First-principles data

Q: What does DFT (PBEsol) give for the fct iron platinum (101) surface (8.7 Å film)?
A: The work function φ is 5.1 eV.

Q: What does r2SCAN meta-GGA give for delta-SnAu?
A: The D(E) averaged from about 0.2 eV below to about 0.2 eV above E$_F$ is 0.315 states/eV per atom and the average v$_F$ is 11.84 10⁵ m/s.

Q: What does PBE+D3(BJ) give for the thortveitite-type magnesium pyroarsenate (110) surface (10.3 Å film) (remark: doubtful: the cells may differ in a second way, such as a distortion that only some of them made, so their differences needn't come from the stated change)?
A: The valence band maximum below the vacuum level is 7.7 eV.

Task: estimate the PW91 result for the Li$_2$HOI (001) surface [Pnma] (13.0 Å film).
Answer: valence band maximum below the vacuum level 5.9 eV